Computed values

When 119Sn Mössbauer spectroscopy of rhombohedral Ge3SnTe4 (R3m) is calculated with r2SCAN+rVV10, the Sn isomer shift relative to CaSnO3 or SnO2 is 3.34 mm/s, the QS(Sn) is 0.10 mm/s, the V_zz(Sn) is -1.20 ×10²¹ V/m² and the η_Q(Sn) is 0.00. We ran r2SCAN on 119Sn Mössbauer spectroscopy of orthorhombic CaInIrSn (Cmc21) and found that its Sn isomer shift relative to CaSnO3 or SnO2 is 1.72 mm/s, its QS(Sn) is -1.11 mm/s, its V_zz(Sn) is 13.4 ×10²¹ V/m² and its η_Q(Sn) is 0.10. We ran r2SCAN on 119Sn Mössbauer spectroscopy of tetragonal Cr2MnNSn (P4/mmm) and found that its Sn isomer shift relative to CaSnO3 or SnO2 is 1.74 mm/s, its QS(Sn) is 0.14 mm/s, its V_zz(Sn) is -1.65 ×10²¹ V/m² and its η_Q(Sn) is 0.08. We ran r2SCAN on 119Sn Mössbauer spectroscopy of tetragonal Au2Ca5Sn (I4/mcm) and found that its Sn isomer shift relative to CaSnO3 or SnO2 is 1.87 mm/s, its QS(Sn) is -0.16 mm/s, its V_zz(Sn) is 1.88 ×10²¹ V/m² and its η_Q(Sn) is 0.00. We ran r2SCAN on 119Sn Mössbauer spectroscopy of tetragonal Al4Au3Ca2Sn (P-4m2) and found that its Sn isomer shift relative to CaSnO3 or SnO2 is 1.94 mm/s, its QS(Sn) is 1.23 mm/s, its V_zz(Sn) is -14.9 ×10²¹ V/m² and its η_Q(Sn) is 0.00. We ran r2SCAN+rVV10 on 119Sn Mössbauer spectroscopy of monoclinic I6PaSn (C2/m) and found that its Sn isomer shift relative to CaSnO3 or SnO2 is 3.99 mm/s, its QS(Sn) is -0.52 mm/s, its V_zz(Sn) is 6.28 ×10²¹ V/m² and its η_Q(Sn) is 0.09. When 119Sn Mössbauer spectroscopy of rhombohedral BPd6SnSr2 (R-3m) is calculated with r2SCAN, the Sn isomer shift relative to CaSnO3 or SnO2 is 1.64 mm/s, the QS(Sn) is 1.89 mm/s, the V_zz(Sn) is -22.8 ×10²¹ V/m² and the η_Q(Sn) is 0.00. When 119Sn Mössbauer spectroscopy of monoclinic PdSbSn (P21/c) is calculated with r2SCAN, the Sn isomer shift relative to CaSnO3 or SnO2 is 2.29 mm/s, the QS(Sn) is -1.56 mm/s, the V_zz(Sn) is 16.6 ×10²¹ V/m² and the η_Q(Sn) is 0.92. We ran r2SCAN on the 119Sn Mössbauer spectrum of Cu2TiSn (P63/mmc) and found that its Sn isomer shift relative to CaSnO3 or SnO2 is 1.43 mm/s, its QS(Sn) is -0.38 mm/s, its V_zz(Sn) is 4.61 ×10²¹ V/m² and its η_Q(Sn) is 0.00. We ran r2SCAN on the 119Sn Mössbauer spectrum of Cs2SnTe3O12 (R-3m) and found that its Sn isomer shift relative to CaSnO3 or SnO2 is -0.08 mm/s, its QS(Sn) is 0.22 mm/s, its V_zz(Sn) is -2.67 ×10²¹ V/m² and its η_Q(Sn) is 0.00. When 119Sn Mössbauer spectroscopy of monoclinic NpSn2Te6Tl3 (C2/m) is calculated with r2SCAN+rVV10, the Sn isomer shift relative to CaSnO3 or SnO2 is 3.24 mm/s, the QS(Sn) is 0.13 mm/s, the V_zz(Sn) is -1.49 ×10²¹ V/m² and the η_Q(Sn) is 0.39. We ran r2SCAN on the 119Sn Mössbauer spectrum of PdAu14Sn (Amm2) and found that its Sn isomer shift relative to CaSnO3 or SnO2 is 1.96 mm/s, its QS(Sn) is 0.58 mm/s, its V_zz(Sn) is -6.77 ×10²¹ V/m² and its η_Q(Sn) is 0.51.